Simulation summary

[transition-state theory on rev-vdW-DF2//r2SCAN+rVV10] otherwise Cl-covered Si(001)-2×1, reaction SiH4(g) → SiH3* + H* (dissociative adsorption) at the two atoms of one dimer (bare Si and bare Si), 2.36 nm² cell (remark: r2SCAN+rVV10 missed its lab check on barriers): log10 of the rate in s⁻¹ per unoccupied site for gas-phase reactant at 1 Torr crossing the barrier at 400 °C = 3.9, log10 of the rate in s⁻¹ per unoccupied site for gas-phase reactant at 1 Torr crossing the barrier at 600 °C = 3.7, log10 of the rate in s⁻¹ per unoccupied site for gas-phase reactant at 1 Torr crossing the barrier at 800 °C = 3.6, log10 of the rate in s⁻¹ per unoccupied site for gas-phase reactant at 1 Torr crossing the barrier at 1000 °C = 3.5, log10 of the surface reaction rate constant in s⁻¹, starting from the adsorbed state, at 400 °C = 10.1, log10 of the surface reaction rate constant in s⁻¹, starting from the adsorbed state, at 600 °C = 10.6